DFT results

DFT-HSE06 run on monoclinic Pb3ZnSSe3 [Cm] finished: formation enthalpy = -0.59 eV atom⁻¹
SevenNet-0 (machine-learned potential) run on Ti3Rh2NiGa2Al [Amm2] finished: formation enthalpy = -0.75 eV atom⁻¹
HSE06+D3(BJ) run on tetragonal V5S2 [I4/mmm] finished: formation enthalpy = -0.72 eV atom⁻¹
DFT-PBEsol run on TlNiInF6 [P312] finished: formation enthalpy = -2.03 eV atom⁻¹
DFT-r2SCAN run on tetragonal PdNiSi [P4/nmm] finished: formation enthalpy = -0.65 eV atom⁻¹
DFT-PBEsol run on Sr3LaSe4 [Cmmm] finished: formation enthalpy = -2.03 eV atom⁻¹
DFT-PBEsol run on trigonal LiAlW2O8 [P-3m1] finished: formation enthalpy = -2.35 eV atom⁻¹
optB86b-vdW run on cubic La2AgPb [Fm-3m] finished: formation enthalpy = -0.46 eV atom⁻¹